Calculated properties

| Formula | Symmetry | Case | Functional | Remark | Result | expt. |
|---|---|---|---|---|---|---|
| SrPbHf<sub>2</sub>O<sub>6</sub> (100) surface | I-42m, No. 121 | d<sub>slab</sub> = 11.4 Å | WC | - | IP 5.6 eV | - |
| TiO<sub>2</sub> (titanium(IV) oxide) | P3<sub>2</sub>21, No. 154 | - | WC | - | enthalpy of formation -3.1 eV per atom | TiO2 (rutile, P42/mnm): formation enthalpy = -944 kJ/mol (298 K) |
| In<sub>5</sub>AlPAs<sub>5</sub> | P1, No. 1 | point defect P<sub>In</sub><sup>0</sup> (site 3 of 5), 24 atoms per supercell | WC | - | calculated HOMO-LUMO energy gap ΔE<sub>HL</sub> 0.000 eV | - |
| γ′-TiCo<sub>3</sub> (111) surface | - | d<sub>slab</sub> = 4.1 Å | DFT-PBEsol | doubtful | specific surface energy 2.6 J/m² | - |